Relaxed structures from a DFT study of a Si vacancy near the interface of HfO2/SiO2 on Si(110)

They can include metastable forms and reference structures, such as a clean host or a free molecule. Learned potentials proposed many of the starting structures, and made any amorphous part.

A periodic cell (H4Hf34O130Si121, charge -1, net moment 1 μB), relaxed in r2SCAN:
289
Lattice="10.8885 0 0 0 11.549 0 -0.6497 0.8591 35.8661" pbc="T T T"
Si 2.382 5.908 0.195
Si 7.972 6.092 0.227
Si 1.169 7.972 0.319
Si 6.663 8.063 0.269
Si 2.539 9.93 0.271
Si 6.727 4.037 0.351
Si 7.857 10.123 0.397
Si 2.548 2.21 0.52
Si 1.212 0.287 0.584
Si 6.455 0.485 0.589
Si 8.085 2.136 0.557
Si 1.075 4.016 0.601
Si 3.9 6.021 2.108
Si 9.299 6.06 2.194
Si 5.293 7.965 2.212
Si 3.902 9.893 2.239
Si 5.328 4.125 2.296
Si 10.71 7.987 2.275
Si 9.321 9.926 2.288
Si 5.125 0.342 2.474
Si 10.751 0.254 2.477
Si 9.414 2.181 2.463
Si 3.804 2.313 2.494
Si 10.648 4.157 2.495
Si 2.527 6.057 4.125
Si 6.688 4.094 4.226
Si 8.06 6.01 4.176
Si 6.642 7.912 4.17
Si 1.217 8.017 4.183
Si 2.58 9.914 4.199
Si 7.983 9.85 4.225
Si 1.226 0.297 4.344
Si 6.655 0.258 4.272
Si 8.055 2.168 4.371
Si 2.338 2.386 4.418
Si 0.854 4.411 4.552
Si 9.726 5.772 5.859
Si 5.296 4.076 6.125
Si 3.896 5.978 6.084
Si 5.296 7.873 6.09
Si 10.769 7.877 6.102
Si 3.961 9.821 6.123
Si 9.374 9.799 6.138
Si 5.267 0.226 6.154
Si 10.7 0.21 6.19
Si 3.902 2.174 6.172
Si 9.528 2.26 6.279
Si 8.228 5.817 7.844
Si 6.747 7.758 7.936
Si 1.091 3.927 8.011
Si 6.706 4.006 8.02
Si 2.517 5.847 8.025
Si 1.253 7.847 8.026
Si 7.989 9.756 8.043
Si 1.256 11.697 8.023
Si 2.569 2.11 8.098
Si 8.042 2.067 8.088
Si 2.606 9.77 8.055
Si 6.645 11.714 8.061
Si 9.47 5.918 9.843
Si 5.328 7.776 9.872
Si -0.113 7.863 9.936
Si -0.166 11.683 9.86
Si 3.932 2.091 10.013
Si 9.424 2.078 10.012
Si -0.105 4.001 10.037
Si 5.353 3.987 9.967
Si 3.923 5.864 9.973
Si 3.976 9.743 9.989
Si 9.378 9.766 9.955
Si 5.294 11.695 9.977
Si 8.131 5.937 11.74
Si 6.732 7.808 11.746
Si 1.17 11.675 11.73
Si 2.409 2.12 11.846
Si 6.88 3.972 11.789
Si 1.269 7.811 11.853
Si 2.568 9.772 11.934
Si 8.057 9.762 11.921
Si 6.697 11.713 11.855
Si 8.134 2.005 11.976
Si 2.58 5.886 11.957
Si 1.063 4.014 12.113
Si 5.404 4.052 13.522
Si 5.179 0.382 13.607
Si 3.863 2.291 13.601
Si 5.416 7.953 13.651
Si 4.124 9.866 13.727
Si -0.094 11.66 13.679
Si 9.32 5.941 13.757
Si 4.095 5.958 13.779
Si -0.045 7.738 13.767
Si 9.517 9.64 13.819
Si 9.258 1.853 14.096
Si 10.49 3.945 14.136
O 1.266 11.802 14.669
H 8.309 6.158 14.834
H 5.878 0.636 14.87
O 6.392 8.292 14.94
O 3.318 2.732 15.139
O 5.661 3.918 15.203
O 0.852 7.771 15.19
O 3.525 5.436 15.28
O 8.789 9.305 15.281
O 8.276 1.434 15.397
O 3.874 9.652 15.364
O 0.275 4.199 15.664
Si 4.131 3.996 15.832
Si 7.304 9.188 15.914
O 6.871 10.744 16.129
Si 1.272 11.5 16.24
O 0.439 10.123 16.417
Si 7.635 0.552 16.614
Si 0.935 8.588 16.57
Si 3.463 9.87 16.885
O 2.718 11.313 16.932
O 0.531 1.127 17.005
Si -0.115 4.475 17.191
O 2.431 8.644 17.2
O 7.211 8.445 17.339
O 4.07 3.903 17.432
O 9.421 5.367 17.358
O 6.553 1.39 17.52
O 8.807 11.631 17.645
O -0.035 7.981 17.689
O 10.426 3.144 18.042
O 1.075 5.223 18.01
O 4.548 9.887 18.095
Si 0.492 1.906 18.392
O 7.063 5.858 18.65
Si 8.656 5.737 18.709
O 1.95 2.301 19.007
Si 6.526 1.785 19.099
O 8.99 7.313 19.171
Hf 6.862 7.92 19.166
Si 10.493 7.98 19.24
O 7.319 3.15 19.343
Hf 3.663 3.698 19.336
Hf 9.137 11.117 19.493
O -0.089 0.993 19.64
Si 1.261 5.521 19.612
Si 4.232 9.463 19.647
O 5.016 2.041 19.747
O 4.781 7.886 19.669
O 2.848 5.563 19.851
O 7.721 9.607 19.875
O 7.271 0.598 19.97
O 0.59 6.957 20.007
O 10.391 9.423 19.971
O 9.012 4.971 20.095
O 2.736 9.786 20.118
O 0.593 4.341 20.493
O 5.032 4.762 20.503
Hf 7.008 4.539 20.724
O 5.229 10.112 20.743
O 6.707 6.704 21.016
Hf 1.62 1.466 21.07
O 3.008 2.951 21.14
Hf 4.494 6.622 21.412
O 9.043 11.283 21.535
Hf 6.914 10.753 21.594
O 3.184 12.023 21.78
Hf 10.106 4.652 21.928
Hf 4.598 2.099 21.981
O 3.091 7.953 22.013
O 0.732 11.194 21.992
O 6.401 3.048 22.061
O 9.552 7.434 22.094
Hf 2.497 9.991 22.129
Hf 9.998 9.422 22.227
O 8.083 5.013 22.539
O 7.797 9.201 22.59
O 5.664 11.997 22.625
O 9.455 2.862 22.682
O 1.024 2.156 22.832
O 3.403 5.568 22.803
Hf 7.736 7.119 22.807
O 0.952 8.777 22.941
O 0.526 5.542 23.001
O 5.606 7.403 23.102
Hf 10.147 0.868 23.227
Hf 1.788 6.978 23.451
O 3.756 2.884 23.729
Hf 7.59 2.908 23.747
O 3.791 10.019 23.752
O 8.244 0.972 23.9
O 9.794 10.479 23.892
O 5.975 4.692 24.443
Hf 4.009 4.827 24.54
Hf 4.883 8.491 24.621
O 6.294 10.126 24.626
Hf 4.979 11.675 24.579
Hf 1.908 2.289 24.748
O 6.05 1.88 24.782
O 8.334 6.749 24.754
O 3.329 7.131 24.835
O 0.188 1.136 25.012
O 3.134 0.762 25.264
O 2.074 4.274 25.277
O 0.681 6.812 25.363
Hf 8.285 10.545 25.405
O 7.954 3.526 25.646
Hf 7.149 5.458 26.008
O 5.859 7.09 26.003
O 9.738 9.238 26.02
Hf 9.798 7.354 26.124
O 8.865 12.034 26.495
O 4.516 9.25 26.606
O 5.291 11.823 26.643
Hf 6.43 2.359 26.732
O 3.879 5.427 26.654
Hf 1.741 5.684 26.81
O 1.589 2.047 26.888
O 7.373 9.809 27.055
Hf -0.111 12.073 27.056
O 4.381 2.582 27.166
O 8.575 6.148 27.328
Hf 3.253 0.798 27.415
O 6.212 4.297 27.389
O 1.73 10.844 27.386
Hf 4.455 7.349 27.468
O 0.135 4.669 27.569
O 2.443 7.561 27.617
Hf 5.746 10.207 27.929
O -0.125 7.413 27.985
Hf 1.103 9.05 28.274
Hf 4.389 4.184 28.426
O 6.766 1.74 28.545
O -0.442 1.763 28.49
O 2.45 4.56 28.48
O 10.369 10.467 28.481
Hf 1.023 3.052 28.71
O 5.37 8.504 28.946
Hf 9.757 5.678 28.983
O 4.89 6.063 29.034
O 4.295 11.443 29.014
O 2.622 1.833 29.257
O 7.97 11.329 29.572
O 8.232 4.635 29.73
Si 9.424 10.643 29.799
Si 7.271 1.194 29.965
O 0.176 4.35 30.137
O 1.691 8.98 30.091
O 9.047 9.167 30.231
O 4.647 3.3 30.325
Hf 4.082 1.145 30.597
O 8.321 2.202 30.638
O 9.726 6.775 30.626
Hf 5.333 7.215 30.654
O 6.009 0.922 30.929
O 10.282 11.464 30.887
Si 8.142 3.756 31.078
O 7.196 7.495 31.112
Si 8.75 7.919 31.192
O 3.956 8.402 31.357
Si 2.362 8.486 31.504
O 0.371 2.303 31.613
Si 0.023 3.896 31.709
Si 5.15 4.049 31.731
O 4.781 5.597 31.713
O 6.752 3.909 31.877
O 1.766 7.034 31.901
Si -0.302 0.896 32.125
O 9.361 4.102 32.111
O 3.237 11.779 32.103
O 1.071 4.656 32.672
O 9.052 8.431 32.694
O 1.98 9.504 32.687
O 4.38 3.118 32.834
O 9.23 1.161 32.954
Si 2.231 11.036 33.138
O 0.796 11.763 33.073
Si 1.247 6.203 33.185
O -0.231 6.639 33.639
Si 9.569 7.747 34.051
Si 8.935 1.218 34.541
Si 4.327 3.114 34.475
O 2.228 6.434 34.471
O 2.711 11.006 34.691
O 8.346 7 34.795
O 5.109 4.47 34.925
O 8.117 11.42 34.938
O 5.012 1.751 35.032
O 8.144 2.574 34.962
O 2.794 3.148 34.981
O -0.619 8.88 34.967
H 5.096 8.939 34.953
O -0.511 1.284 35.225
H -0.541 4.711 35.34

A periodic cell (H4Hf34O130Si121, charge -1, net moment 1 μB), relaxed in r2SCAN:
289
Lattice="10.8885 0 0 0 11.549 0 -0.6497 0.8591 35.8661" pbc="T T T"
Si 2.441 5.879 0.238
Si 8.082 6.034 0.342
Si 1.228 7.945 0.341
Si 6.776 8.02 0.31
Si 2.582 9.919 0.281
Si 6.809 4.009 0.387
Si 7.954 10.094 0.381
Si 2.625 2.201 0.533
Si 1.275 0.288 0.593
Si 6.557 0.444 0.584
Si 8.172 2.119 0.596
Si 1.15 4.01 0.79
Si 3.985 6.001 2.106
Si 5.335 7.962 2.201
Si 5.408 4.102 2.31
Si 9.408 5.998 2.337
Si 10.763 7.955 2.299
Si 3.938 9.869 2.251
Si 9.381 9.902 2.297
Si 3.966 2.233 2.43
Si 10.802 0.232 2.481
Si 5.246 0.276 2.465
Si 9.494 2.177 2.524
Si 10.787 4.11 2.774
Si 2.639 5.999 4.123
Si 8.026 6.045 4.228
Si 1.241 7.918 4.213
Si 6.642 7.948 4.17
Si 2.585 9.843 4.209
Si 8.029 9.849 4.223
Si 1.274 0.247 4.343
Si 6.733 0.262 4.3
Si 2.564 2.231 4.32
Si 6.721 4.096 4.262
Si 8.125 2.2 4.423
Si 1.272 4.179 4.749
Si 5.305 4.078 6.136
Si 3.954 6.013 6.085
Si 9.374 6.024 6.127
Si 5.308 7.917 6.098
Si 10.755 7.908 6.133
Si 3.954 9.828 6.13
Si 9.381 9.839 6.148
Si 5.321 0.189 6.156
Si 10.711 0.248 6.18
Si 3.993 2.119 6.156
Si 9.566 2.32 6.377
Si 0.982 3.941 7.457
Si 2.463 5.844 7.928
Si 2.506 2.152 7.961
Si 8.001 5.976 8.015
Si 1.24 7.867 8.033
Si 6.621 7.889 8.023
Si 1.239 11.713 8.013
Si 7.997 2.106 8.111
Si 6.65 4.041 8.059
Si 2.587 9.795 8.059
Si 7.985 9.802 8.063
Si 6.633 11.739 8.079
Si -0.14 4.032 9.78
Si 10.691 11.721 9.846
Si 3.822 5.88 9.939
Si 9.422 5.955 9.866
Si 5.193 7.841 9.904
Si -0.143 7.89 9.937
Si 5.216 11.762 9.947
Si 9.396 2.119 9.996
Si 3.819 2.163 9.951
Si 5.276 4.023 9.972
Si 3.898 9.811 10.023
Si 9.359 9.799 9.965
Si 6.666 7.833 11.734
Si 1.109 11.722 11.732
Si 2.34 2.168 11.814
Si 6.825 4.006 11.781
Si 8.083 5.968 11.757
Si 6.638 11.776 11.823
Si 2.514 5.908 11.934
Si 1.227 7.847 11.851
Si 7.985 9.803 11.897
Si 8.1 2.054 11.96
Si 0.977 4.057 11.961
Si 2.499 9.827 11.957
Si 5.351 4.081 13.513
Si 5.13 0.431 13.59
Si 3.799 2.333 13.571
Si 5.359 7.978 13.644
Si 4.085 9.906 13.721
Si -0.157 11.692 13.674
Si 4.033 5.979 13.761
Si 9.257 5.979 13.774
Si -0.102 7.77 13.75
Si 9.45 9.669 13.8
Si 9.204 1.885 14.089
Si 10.429 3.978 14.091
O 1.207 11.818 14.661
H 5.831 0.703 14.85
H 8.269 6.194 14.871
O 6.333 8.304 14.937
O 3.253 2.762 15.113
O 5.603 3.94 15.193
O 0.804 7.806 15.167
O 3.467 5.46 15.266
O 8.734 9.318 15.264
O 8.23 1.462 15.394
O 3.853 9.693 15.36
O 0.234 4.221 15.621
Si 4.071 4.018 15.817
Si 7.251 9.205 15.902
O 6.822 10.765 16.102
Si 1.224 11.517 16.232
O 0.39 10.142 16.416
Si 7.593 0.564 16.602
Si 0.894 8.609 16.553
Si 3.424 9.894 16.877
O 2.671 11.332 16.923
O 0.487 1.144 16.999
Si -0.14 4.492 17.156
O 2.393 8.664 17.174
O 9.394 5.38 17.338
O 7.168 8.469 17.331
O 4.015 3.913 17.416
O 6.513 1.396 17.514
O 8.763 11.633 17.631
O -0.068 7.989 17.67
O 10.405 3.166 18.019
O 1.05 5.239 17.979
O 4.506 9.905 18.089
Si 0.461 1.925 18.385
O 7.039 5.865 18.635
Si 8.632 5.742 18.692
O 1.922 2.307 19
Si 6.5 1.789 19.092
O 8.965 7.319 19.157
Hf 6.84 7.924 19.156
Si 10.467 7.987 19.222
O 7.296 3.153 19.331
Hf 3.638 3.704 19.327
Hf 9.112 11.127 19.479
O -0.123 1.011 19.631
Si 1.237 5.529 19.583
Si 4.207 9.468 19.64
O 4.992 2.046 19.74
O 4.76 7.892 19.658
O 2.823 5.565 19.829
O 7.698 9.613 19.865
O 7.248 0.603 19.963
O 0.569 6.966 19.983
O 10.367 9.43 19.955
O 8.988 4.976 20.079
O 2.711 9.782 20.117
O 0.569 4.352 20.468
O 5.011 4.768 20.49
Hf 6.988 4.541 20.713
O 5.206 10.117 20.735
O 6.689 6.707 21.007
Hf 1.601 1.465 21.06
O 2.987 2.952 21.132
Hf 4.482 6.626 21.406
O 9.023 11.284 21.525
Hf 6.898 10.75 21.583
O 3.167 12.022 21.771
Hf 10.09 4.658 21.912
Hf 4.581 2.097 21.968
O 3.08 7.954 22.012
O 0.714 11.191 21.981
O 6.383 3.051 22.052
O 9.538 7.431 22.08
Hf 2.481 9.989 22.127
Hf 9.983 9.422 22.214
O 8.067 5.014 22.526
O 7.784 9.198 22.577
O 5.653 11.999 22.617
O 9.445 2.866 22.669
O 1.013 2.151 22.826
O 3.396 5.565 22.794
Hf 7.724 7.117 22.802
O 0.937 8.773 22.934
O 0.516 5.541 22.986
O 5.596 7.399 23.098
Hf 10.135 0.869 23.222
Hf 1.777 6.973 23.446
O 3.75 2.879 23.72
Hf 7.578 2.911 23.737
O 3.781 10.015 23.749
O 8.237 0.978 23.898
O 9.779 10.477 23.879
O 5.974 4.685 24.439
Hf 4.007 4.823 24.531
Hf 4.872 8.488 24.618
O 6.287 10.121 24.62
Hf 4.975 11.674 24.571
Hf 1.903 2.281 24.743
O 8.332 6.742 24.748
O 6.045 1.878 24.782
O 3.323 7.119 24.831
O 0.186 1.126 25.007
O 3.132 0.758 25.258
O 2.074 4.265 25.27
O 0.68 6.801 25.36
Hf 8.28 10.538 25.401
O 7.955 3.522 25.637
Hf 7.15 5.451 26.006
O 5.859 7.082 25.996
O 9.733 9.231 26.006
Hf 9.797 7.347 26.119
O 8.87 12.023 26.492
O 3.886 5.411 26.649
O 4.509 9.236 26.603
O 5.285 11.809 26.635
Hf 6.44 2.348 26.73
Hf 1.746 5.669 26.804
O 1.592 2.036 26.886
O 7.372 9.802 27.052
Hf -0.107 12.056 27.054
O 4.395 2.566 27.177
O 8.579 6.14 27.324
Hf 3.256 0.788 27.411
O 6.222 4.283 27.391
O 1.737 10.829 27.391
Hf 4.459 7.333 27.465
O 0.142 4.66 27.567
O 2.446 7.542 27.617
Hf 5.741 10.195 27.92
O -0.127 7.413 27.984
Hf 1.115 9.033 28.286
Hf 4.397 4.17 28.43
O -0.434 1.748 28.486
O 6.796 1.698 28.53
O 2.459 4.544 28.473
O -0.511 10.445 28.485
Hf 1.032 3.036 28.713
O 5.373 8.492 28.939
Hf 9.77 5.672 28.979
O 4.9 6.051 29.032
O 4.302 11.43 29.01
O 2.635 1.823 29.255
O 7.998 11.299 29.594
O 8.257 4.612 29.72
Si 9.457 10.629 29.819
Si 7.296 1.169 29.959
O 0.203 4.355 30.131
O 1.703 8.942 30.105
O 4.664 3.288 30.333
O 9.118 9.161 30.301
Hf 4.103 1.133 30.591
O 8.344 2.181 30.63
O 9.741 6.749 30.636
Hf 5.355 7.205 30.649
O 6.028 0.908 30.918
O 10.328 11.47 30.88
Si 8.173 3.735 31.071
O 7.217 7.502 31.101
Si 8.778 7.893 31.222
O 3.975 8.382 31.36
Si 2.382 8.464 31.521
O 0.417 2.299 31.579
Si 0.058 3.889 31.7
Si 5.184 4.039 31.736
O 4.817 5.586 31.712
O 6.786 3.897 31.871
O 1.793 7.018 31.948
Si -0.251 0.899 32.116
O 9.395 4.08 32.101
O 3.283 11.765 32.108
O 1.111 4.626 32.673
O 9.059 8.35 32.745
O 2.01 9.497 32.692
O 4.436 3.118 32.858
O 9.289 1.177 32.956
Si 2.272 11.027 33.142
O 0.844 11.767 33.065
Si 1.285 6.161 33.219
O -0.196 6.573 33.682
Si 9.621 7.694 34.097
Si 9.022 1.216 34.548
Si 4.389 3.117 34.499
O 2.258 6.37 34.513
O 2.749 10.993 34.696
O 8.435 6.954 34.898
O 8.242 11.394 34.942
O 8.224 2.558 34.997
O 2.845 3.158 34.98
O 5.18 4.465 34.959
O -0.542 8.845 34.973
H 5.257 8.818 34.959
O 5.076 1.756 35.062
O -0.415 1.309 35.209
H -0.567 4.719 35.618

A periodic cell (H4Hf34O130Si121, charge -1, net moment 1 μB), relaxed in r2SCAN:
289
Lattice="10.8885 0 0 0 11.549 0 -0.6497 0.8591 35.8661" pbc="T T T"
Si 2.361 5.783 0.219
Si 7.995 5.925 0.304
Si 1.157 7.848 0.337
Si 6.667 7.887 0.293
Si 2.52 9.803 0.259
Si 7.863 9.966 0.345
Si 6.733 3.887 0.369
Si 6.453 0.313 0.514
Si 8.072 1.971 0.548
Si 2.553 2.079 0.475
Si 1.201 0.163 0.559
Si 1.063 3.878 0.6
Si 3.862 5.85 2.152
Si 5.245 7.811 2.215
Si 3.857 9.727 2.225
Si 5.349 3.982 2.314
Si 9.316 5.905 2.3
Si 10.698 7.85 2.296
Si 9.306 9.79 2.264
Si 5.132 0.142 2.387
Si 10.743 0.113 2.446
Si 3.883 2.124 2.396
Si 9.371 2.012 2.474
Si 10.641 3.959 2.513
Si 6.635 0.151 4.189
Si 2.468 5.846 4.197
Si 7.979 5.91 4.235
Si 1.175 7.827 4.218
Si 6.598 7.821 4.166
Si 2.551 9.738 4.201
Si 7.958 9.745 4.199
Si 1.202 0.112 4.322
Si 2.483 2.095 4.298
Si 6.712 3.927 4.252
Si 8.083 1.967 4.434
Si 0.998 3.92 4.489
Si 5.315 0.207 6.117
Si 10.57 0.275 6.07
Si 5.298 4.047 6.125
Si 3.9 5.949 6.097
Si 5.256 7.876 6.094
Si 10.73 7.852 6.147
Si 3.946 9.824 6.118
Si 9.375 9.795 6.101
Si 3.932 2.124 6.152
Si 9.332 5.947 6.174
Si 10.404 3.86 6.505
Si 8.354 2.417 7.819
Si 1.152 0.23 7.924
Si 6.846 0.403 7.911
Si 6.7 4.11 8.022
Si 1.24 7.925 8.046
Si 6.6 7.982 8.021
Si 2.563 9.873 8.026
Si 8.001 9.885 8.016
Si 2.552 2.137 8.058
Si 2.571 5.97 8.062
Si 7.969 6.086 8.061
Si 1.189 4.061 8.176
Si -0.173 0.242 9.831
Si 5.396 0.309 9.853
Si 9.445 2.207 9.947
Si 9.433 6.048 9.912
Si 5.246 7.945 9.937
Si 9.371 9.873 9.942
Si 3.925 2.172 9.979
Si 5.355 4.054 9.972
Si 3.947 5.963 10.006
Si -0.117 7.971 9.959
Si 3.968 9.931 9.954
Si -0.12 4.132 10.127
Si 1.145 11.79 11.719
Si 2.411 2.213 11.832
Si 6.878 4.062 11.799
Si 8.103 6.047 11.801
Si 1.304 7.94 11.846
Si 6.709 7.928 11.767
Si 6.703 11.827 11.796
Si 8.147 2.106 11.936
Si 2.584 9.931 11.922
Si 8.051 9.871 11.907
Si 2.588 5.993 11.977
Si 1.082 4.122 12.155
Si 5.4 4.135 13.53
Si 5.203 0.482 13.566
Si 3.863 2.374 13.59
Si 5.399 8.047 13.674
Si 4.133 9.979 13.728
Si -0.101 11.748 13.679
Si 4.096 6.045 13.8
Si 9.331 6.046 13.79
Si -0.029 7.842 13.752
Si 9.506 9.73 13.809
Si 9.253 1.936 14.088
Si 10.483 4.029 14.149
O 1.258 11.86 14.672
H 5.971 0.75 14.785
H 8.371 6.283 14.908
O 6.367 8.361 14.971
O 3.309 2.804 15.128
O 5.653 3.987 15.21
O 0.861 7.86 15.177
O 3.521 5.508 15.294
O 8.775 9.375 15.264
O 8.281 1.508 15.396
O 3.87 9.79 15.364
O 0.276 4.251 15.674
Si 4.122 4.061 15.837
Si 7.299 9.262 15.92
O 6.861 10.818 16.113
Si 1.255 11.565 16.246
O 0.425 10.186 16.431
Si 7.635 0.618 16.609
Si 0.939 8.656 16.569
Si 3.458 9.958 16.892
O 0.502 1.195 16.995
O 2.691 11.389 16.962
Si -0.115 4.521 17.203
O 2.439 8.716 17.182
O 7.225 8.526 17.35
O 4.054 3.95 17.434
O 9.423 5.414 17.361
O 6.548 1.447 17.516
O 8.797 11.68 17.643
O -0.02 8.023 17.683
O 1.08 5.263 18.018
O 10.415 3.196 18.057
O 4.544 9.954 18.1
Si 0.475 1.95 18.397
O 7.061 5.902 18.637
Si 8.653 5.776 18.71
O 1.936 2.333 19.008
Si 6.521 1.818 19.1
O 8.993 7.351 19.166
Hf 6.86 7.956 19.164
Si 10.496 8.018 19.233
Hf 3.651 3.726 19.338
O 7.32 3.179 19.35
Hf 9.125 11.149 19.49
O -0.103 1.025 19.638
Si 1.259 5.56 19.622
Si 4.231 9.498 19.646
O 5.008 2.073 19.74
O 4.779 7.92 19.653
O 2.846 5.598 19.864
O 7.719 9.636 19.888
O 7.259 0.625 19.968
O 0.591 7 20.007
O 10.388 9.459 19.966
O 9.002 5.008 20.096
O 2.733 9.807 20.117
O 0.585 4.381 20.495
O 5.027 4.787 20.495
Hf 7.001 4.566 20.727
O 5.228 10.135 20.749
O 6.701 6.734 21.011
Hf 1.612 1.481 21.068
O 2.998 2.97 21.14
Hf 4.483 6.644 21.402
O 9.039 11.307 21.533
Hf 6.914 10.777 21.603
O 3.177 12.038 21.776
Hf 10.093 4.675 21.93
Hf 4.59 2.113 21.977
O 3.081 7.968 22.009
O 0.725 11.208 21.988
O 6.388 3.069 22.059
O 9.543 7.452 22.096
Hf 2.487 10.004 22.128
Hf 9.992 9.44 22.227
O 8.069 5.035 22.535
O 7.793 9.223 22.602
O 5.654 12.015 22.627
O 9.445 2.885 22.688
O 1.014 2.167 22.829
O 3.4 5.581 22.796
Hf 7.726 7.136 22.811
O 0.945 8.79 22.942
O 0.517 5.558 23.002
O 5.598 7.409 23.102
Hf 10.135 0.884 23.226
Hf 1.781 6.99 23.452
O 3.752 2.885 23.727
Hf 7.575 2.915 23.749
O 3.779 10.024 23.75
O 8.226 0.981 23.88
O 9.793 10.495 23.892
O 5.967 4.681 24.445
Hf 4.002 4.829 24.532
Hf 4.87 8.495 24.621
O 6.278 10.128 24.624
Hf 4.963 11.681 24.577
Hf 1.899 2.287 24.749
O 6.044 1.876 24.796
O 8.321 6.731 24.754
O 3.322 7.132 24.834
O 0.177 1.145 25.011
O 3.12 0.76 25.26
O 2.066 4.269 25.27
O 0.676 6.803 25.365
Hf 8.27 10.529 25.4
O 7.95 3.521 25.648
Hf 7.136 5.446 26.015
O 5.85 7.082 25.999
O 9.708 9.209 25.997
Hf 9.787 7.329 26.123
O 8.863 12.018 26.478
O 3.874 5.409 26.646
O 4.499 9.237 26.602
O 5.262 11.803 26.638
Hf 6.433 2.339 26.743
Hf 1.731 5.664 26.809
O 1.586 2.036 26.89
O 7.359 9.814 27.061
Hf -0.117 12.053 27.05
O 4.387 2.557 27.187
O 8.563 6.13 27.332
Hf 3.242 0.782 27.419
O 6.215 4.271 27.403
O 1.722 10.826 27.386
Hf 4.442 7.336 27.46
O 0.126 4.651 27.568
O 2.43 7.537 27.607
Hf 5.725 10.197 27.927
O -0.14 7.397 27.987
Hf 1.097 9.023 28.274
Hf 4.382 4.169 28.425
O 6.799 1.639 28.522
O -0.449 1.74 28.483
O 2.442 4.539 28.476
O 10.357 10.43 28.468
Hf 1.02 3.027 28.714
O 5.342 8.493 28.94
Hf 9.748 5.65 28.985
O 4.881 6.05 29.025
O 4.283 11.426 29.018
O 2.612 1.811 29.27
O 7.998 11.267 29.637
O 8.231 4.596 29.728
Si 9.467 10.609 29.824
Si 7.286 1.14 29.968
O 0.172 4.32 30.136
O 1.693 8.921 30.086
O 4.663 3.275 30.308
O 9.16 9.14 30.322
Hf 4.081 1.122 30.609
O 8.324 2.166 30.63
O 9.724 6.72 30.644
Hf 5.33 7.193 30.644
O 6.009 0.892 30.918
O -0.518 11.448 30.858
O 7.199 7.497 31.044
Si 8.147 3.717 31.077
Si 8.759 7.87 31.215
O 3.954 8.369 31.366
Si 2.358 8.439 31.505
O 0.382 2.273 31.614
Si 0.028 3.861 31.708
Si 5.162 4.015 31.721
O 4.8 5.564 31.706
O 6.761 3.87 31.881
O 1.777 6.986 31.921
Si -0.265 0.857 32.123
O 9.365 4.06 32.112
O 3.266 11.724 32.114
O 1.09 4.603 32.666
O 1.954 9.466 32.669
O 4.386 3.058 32.802
O 8.976 8.299 32.756
O 9.24 1.064 32.926
Si 2.249 10.983 33.142
O 0.833 11.748 33.085
Si 1.26 6.142 33.197
O -0.223 6.559 33.645
Si 9.551 7.625 34.094
Si 4.328 3.005 34.446
Si 8.927 1.085 34.512
O 2.232 6.346 34.493
O 2.72 10.899 34.696
O 8.119 2.428 34.938
O 2.785 3.021 34.927
O 5.103 4.35 34.939
O 8.383 6.839 34.881
O 8.133 11.263 34.889
O 5.014 1.629 34.968
H 5.124 8.706 34.958
O 10.245 8.771 34.997
O -0.527 1.168 35.208
H -0.563 4.585 35.347
